First-principles data

We ran RPBE at r²SCAN's lattice on a P antisite on the Ga site (P_Ga) in 3C-gallium(III) phosphide (charge 0, C3v symmetry) and found that its average P–P bond length over 3 bonds to the defect P in a 64-site supercell with one k-point is 2.232 Å.